Simulation summary

NaCdF3 in Pm-3m, No. 221; r²SCAN+rVV10; formation energy from the elements: -2.49 eV atom⁻¹
tin disulfide (SnS2) in P2_1/c, No. 14, -3% biaxial strain in the (100) plane, other dimensions held; HSE06+D3; average nearest-neighbour interatomic distance: 2.389 angstrom; shortest Sn nearest-neighbour distance: 2.380 angstrom; maximum distance from Sn to its first-shell neighbors: 2.413 angstrom
Sc3CuSiS7 in P6_3, No. 173; HSE (remark: doubtful: the k-points may have missed a band edge, or a crossing of bands); calculated bandgap energy: 2.61 eV
MgNbVO6 in Cm, No. 8; B3PW91; calculated lowest direct bandgap: 4.469 eV
SrCaV2O7 in C2; optB88-vdW; calculated bandgap energy: 3.38 eV
Sn5Ge10Pb in P3m1; r²SCAN; volume: 27.7 Å³/atom
CoCuP in F-43m, No. 216; GGA-PBEsol; volume: 12.0 Å³/atom
LaAgOSe in P4/nmm, No. 129; PBEsol+SOC; hole effective mass m_h* harmonically averaged over directions: 0.389 mₑ
ScSiIO6 in P312, No. 149; MACE-MPA-0 (machine-learned potential); volume: 10.8 Å³/atom
Cu4CdHgSn2Se4Te4 in Amm2; r²SCAN; formation energy from the elements: -0.30 eV atom⁻¹
NiMoSb2 in P6_3/mmc, No. 194; HSE; softest optical mode frequency at q = 0 (negative if unstable): 88.70 cm-1
Mo4Ag in I4/m, No. 87; HSE; calculated bandgap energy: 0.00 eV
ordered Ge6.5Si0.5C in Cm, No. 8, -1% uniaxial strain along [001]; r²SCAN; maximum distance from Si to its first-shell neighbors: 2.414 angstrom; mean ε_trans: 0.193 %
LaAgTiO4 in P4/nmm, No. 129, at 6 GPa; r²SCAN; calculated lowest direct bandgap: 2.786 eV
Ta6Zr6PdPt3 in R3, No. 146; GGA-PBEsol; formation energy from the elements: -0.42 eV atom⁻¹
MnPd2 in Pnma; LDA (remark: doubtful: it includes the strain energy of another functional's geometry); formation energy from the elements: -0.11 eV atom⁻¹
KrF3 in P2_1/c, No. 14; rSCAN (remark: doubtful); hole effective mass m_h* harmonically averaged over directions: 6.310 mₑ
Cs2SnCl5Br in I4mm; HSE (remark: doubtful); hole effective mass m_h* harmonically averaged over directions: 1.655 mₑ
CsPbSiO3F in P-6m2, No. 187; HSE; formation energy from the elements: -2.06 eV atom⁻¹
Fe2PtCu8 in C2/m, No. 12; r²SCAN; density: 10.21 g/cc; average nearest-neighbour interatomic distance: 2.519 angstrom; a-axis lattice constant: 13.28 angstrom; b-axis lattice constant: 3.578 angstrom; unit cell dimension c: 5.760 angstrom; β (conventional cell): 104.5 °
Sr2UZnO6 in Fm-3m, No. 225; SevenNet-l3i5 (machine-learned potential); volume: 14.4 Å³/atom
ordered Mg0.5Cd0.5S in P3m1, No. 156, on the lattice of MgZnS2; HSE; calculated bandgap energy: 3.38 eV
CrNb2AlC3 in R3m, No. 160, on the lattice of TiNb2AlC3; GGA-PBEsol; electronic density of states near the Fermi level (within about 0.2 eV): 0.374 states/eV per atom; DOS spin polarization near E_F: -2.12 %; largest single-site spin moment (m_max): 1.120 Bohr magnetons
V4AuAlB2 in P-6m2, on the lattice of V4AuAlC2; r²SCAN; bulk modulus: 210 GPa